Simulation summary

Q: What does hybrid DFT (HSE06) give for Cu substituting for Fe (next to 6 Fe, 5 Mn and 3 Ni) in Mn3Fe3Ni [R3m] (1 in 12) (remark: doubtful: the result may owe much to the strain of another method's geometry)?
A: The density of electronic states g(E) within roughly 0.4 eV on either side of the Fermi level is 0.322 states/eV per atom, the spin polarisation of the electronic states near the Fermi level is -13.01 %, the net spin magnetic moment per cell is 72.29 μ_B and the largest atomic spin magnetic moment is 3.756 μ_B.

Task: estimate the rVV10 result for MoZrSeTe$_3$ [P3m1, no. 156].
Answer: density of electronic states g(E) within roughly 0.4 eV on either side of the Fermi level 0.413 states/eV per atom

Q: What does r2SCAN+rVV10 give for a neutral Zr-on-Ni antisite (5-fold site) in Ni$_3$PtZr$_2$Si$_4$ [P$\bar{4}$m2, no. 115] (40-atom cell)?
A: The density of electronic states g(E) within roughly 0.4 eV on either side of the Fermi level is 0.495 states/eV per atom.

Task: estimate the WC result for NbCeO$_4$ [I4$_1$/a, no. 88].
Answer: density of electronic states g(E) within roughly 0.4 eV on either side of the Fermi level 1.235 states/eV per atom, spin polarisation of the electronic states near the Fermi level 76.16 % and largest atomic spin magnetic moment 0.844 μ_B

Q: What does hybrid DFT (HSE06) give for a neutral vacancy on the W sublattice (next to 6 Ta and 2 W) in W$_5$Ta$_3$ [Im$\bar{3}$m, no. 229] (32-atom cell)?
A: The density of electronic states g(E) within roughly 0.4 eV on either side of the Fermi level is 0.528 states/eV per atom.

Q: What does WC give for Li$_7$Na [Im$\bar{3}$m, no. 229]?
A: The density of electronic states g(E) within roughly 0.4 eV on either side of the Fermi level is 0.454 states/eV per atom, the highest phonon frequency at q = 0 for the cell used in the calculation is 316.9 cm-1 and the ΔE$_{mix}$ vs. Im$\bar{3}$m Na and Im$\bar{3}$m Li is 24.83 meV per atom.

Task: estimate the DFT-LDA result for C substituting for S in Cu3AsS4 [P-43m] (1 in 16).
Answer: density of electronic states g(E) within roughly 0.4 eV on either side of the Fermi level 0.409 states/eV per atom

Q: What does hybrid DFT (HSE06) give for As at the Ge position (site 3 of 5) in Ge$_5$Si$_2$C [Pm, no. 6] (1 in 20) (remark: doubtful: a missing or small moment may come from starting with too little spin, or none)?
A: The density of electronic states g(E) within roughly 0.4 eV on either side of the Fermi level is 0.122 states/eV per atom.

Q: What does DFT (PBEsol) give for a neutral B-on-Al antisite (site 2 of 3) in Al$_3$BN$_2$P$_2$ [P3m1, no. 156] (32-atom cell)?
A: The density of electronic states g(E) within roughly 0.4 eV on either side of the Fermi level is 0.116 states/eV per atom.

Task: estimate the hybrid DFT (HSE06) result for Te at the As position (3-fold site) in PtBa$_2$As$_2$ [C2/m, no. 12] (1 in 12).
Answer: density of electronic states g(E) within roughly 0.4 eV on either side of the Fermi level 0.253 states/eV per atom

Q: What does DFT (PBEsol) give for GaAlMg$_2$Ba$_2$ [Imma, no. 74]?
A: The density of electronic states g(E) within roughly 0.4 eV on either side of the Fermi level is 0.769 states/eV per atom and the alloy formation enthalpy from the P4/nmm parent compounds BaMgGa and BaMgAl is 1.189 meV per atom.

Task: estimate the vdW-DF3-opt1 result for In substituting for Si in Sc6SiS5 [C2/m] (1 in 4).
Answer: density of electronic states g(E) within roughly 0.4 eV on either side of the Fermi level 0.460 states/eV per atom

Q: What does DFT (r2SCAN) give for Zn at the In position in In$_2$AuSc$_3$ [P4/mmm, no. 123] (1 in 8)?
A: The density of electronic states g(E) within roughly 0.4 eV on either side of the Fermi level is 0.745 states/eV per atom.

Q: What does DFT (PBEsol) give for a neutral Zr vacancy (site 2 of 3) in Zr5S8 [R-3m] (26-atom cell)?
A: The density of electronic states g(E) within roughly 0.4 eV on either side of the Fermi level is 0.259 states/eV per atom.

Task: estimate the DFT (PBEsol) result for a neutral Ca-on-Pt antisite (13-fold site) in Pt$_7$CaBa$_2$B$_2$ [C2/m, no. 12] (36-atom cell).
Answer: density of electronic states g(E) within roughly 0.4 eV on either side of the Fermi level 0.300 states/eV per atom

Q: What does DFT-LDA give for Zn$_6$CuRuCaSr [Cm, no. 8]?
A: The density of electronic states g(E) within roughly 0.4 eV on either side of the Fermi level is 0.467 states/eV per atom.

Q: What does r2SCAN+rVV10 give for a neutral vacancy on the vanadium sublattice in Fe$_2$VNb [P4/mmm, no. 123] (32-atom cell) (remark: doubtful)?
A: The density of electronic states g(E) within roughly 0.4 eV on either side of the Fermi level is 0.842 states/eV per atom, the spin polarisation of the electronic states near the Fermi level is 11.12 %, the net spin magnetic moment per cell is 21.74 μ_B and the largest atomic spin magnetic moment is 2.584 μ_B.

Task: estimate the DFT (r2SCAN) result for Sr at the U position in Cu$_2$USi$_2$ [I4/mmm, no. 139] (1 in 5).
Answer: density of electronic states g(E) within roughly 0.4 eV on either side of the Fermi level 0.531 states/eV per atom, spin polarisation of the electronic states near the Fermi level 57.71 %, net spin magnetic moment per cell 9.895 μ_B and largest atomic spin magnetic moment 2.341 μ_B

Q: What does DFT (r2SCAN) give for Co substituting for Nb in Cu3Nb2O8 [P-1] (1 in 4) (remark: not the ground state)?
A: The density of electronic states g(E) within roughly 0.4 eV on either side of the Fermi level is 0.307 states/eV per atom, the spin polarisation of the electronic states near the Fermi level is -3.89 %, the net spin magnetic moment per cell is 4.025 μ_B and the largest atomic spin magnetic moment is 0.627 μ_B.

Task: estimate the DFT (r2SCAN) result for Ag substituting for Au (site 2 of 2) in Sc5ZrAu4 [P4/mmm] (1 in 16).
Answer: density of electronic states g(E) within roughly 0.4 eV on either side of the Fermi level 0.845 states/eV per atom

Task: estimate the DFT (PBEsol) result for La at the Ba position in MgZn2-type Mg$_2$Ba (1 in 12).
Answer: density of electronic states g(E) within roughly 0.4 eV on either side of the Fermi level 0.874 states/eV per atom

Q: What does TM give for the neutral N interstitial in Sb$_8$Te$_3$ [C2/m, no. 12] (33-atom cell)?
A: The density of electronic states g(E) within roughly 0.4 eV on either side of the Fermi level is 0.241 states/eV per atom.

Task: estimate the DFT (PBEsol) result for W$_3$Cr$_3$B$_8$ [P$\bar{1}$, no. 2].
Answer: density of electronic states g(E) within roughly 0.4 eV on either side of the Fermi level 0.536 states/eV per atom, spin polarisation of the electronic states near the Fermi level 1.61 %, largest atomic spin magnetic moment 0.378 μ_B and alloy formation enthalpy from the Immm parent compounds Cr$_3$B$_4$ and W$_3$B$_4$ 9.268 meV per atom

Q: What does DFT (PBEsol) give for ScVIr6 [P4/mmm]?
A: The density of electronic states g(E) within roughly 0.4 eV on either side of the Fermi level is 0.771 states/eV per atom and the alloy formation enthalpy from the Pm$\bar{3}$m parent compounds VIr$_3$ and ScIr$_3$ is -17.44 meV per atom.

Task: estimate the DFT-LDA result for Zr at the Ca position in Ni$_3$CaSi$_2$ [P6/mmm, no. 191] (1 in 6).
Answer: density of electronic states g(E) within roughly 0.4 eV on either side of the Fermi level 0.594 states/eV per atom

Task: estimate the DFT-LDA result for BiSc$_{15}$Te$_4$Se$_4$ [P1, no. 1].
Answer: density of electronic states g(E) within roughly 0.4 eV on either side of the Fermi level 0.969 states/eV per atom

Q: What does r2SCAN+rVV10 give for a neutral vacancy on the Fe sublattice in FeAcSrO$_4$ [I4mm, no. 107] (35-atom cell)?
A: The density of electronic states g(E) within roughly 0.4 eV on either side of the Fermi level is 0.097 states/eV per atom, the spin polarisation of the electronic states near the Fermi level is 82.72 %, the net spin magnetic moment per cell is 17 μ_B and the largest atomic spin magnetic moment is 3.365 μ_B.

Q: What does hybrid DFT (HSE06) give for Sn at the Si position (next to 2 Co, 2 Ni and 6 Si) in Ni$_2$Co$_2$RuSi$_{10}$ [I4/mmm, no. 139] (10% Sn)?
A: The density of electronic states g(E) within roughly 0.4 eV on either side of the Fermi level is 0.243 states/eV per atom.

Q: What does DFT (r2SCAN) give for La2Y2PtCu3 [Pmm2]?
A: The density of electronic states g(E) within roughly 0.4 eV on either side of the Fermi level is 0.793 states/eV per atom, the Hill-averaged shear modulus G$_H$ is 19.19 GPa, the Hill-averaged Young's modulus is 52.56 GPa, the alloy formation enthalpy from the Pmm2 parent compounds Y$_4$PtCu$_3$ and La$_4$PtCu$_3$ is 13.88 meV per atom, the Poisson's ratio (Voigt–Reuss–Hill average) is 0.370 and the v$_L$ (polycrystal) is 3.532 km s⁻¹.

Task: estimate the DFT (PBEsol) result for a neutral Au-on-Ag antisite (next to 3 Ag, 6 Au and 3 In) in Au5Ag4In3 [Cm] (36-atom cell) (remark: doubtful).
Answer: density of electronic states g(E) within roughly 0.4 eV on either side of the Fermi level 0.264 states/eV per atom

Q: What does DFT (PBEsol) give for In at the Pd position (next to 4 Al and 8 Pd) in AlPd$_6$Ta [P4/mmm, no. 123] (1 in 24)?
A: The density of electronic states g(E) within roughly 0.4 eV on either side of the Fermi level is 0.460 states/eV per atom.

Q: What does HSE12s give for Y$_6$GeTe$_3$Se$_2$ [C2/m, no. 12]?
A: The density of electronic states g(E) within roughly 0.4 eV on either side of the Fermi level is 0.360 states/eV per atom.